Calculated properties

| compound | theory | remark | ΔE_seg (reference: most stable solute site in bulk Mo, negative = segregation favored) [eV] |
|---|---|---|---|
| diffusive transport of silicon along the Σ3[1-10](112) symmetric tilt GB in molybdenum (bcc) | RPBE | the same calculation in r2SCAN missed its lab check | -0.18 |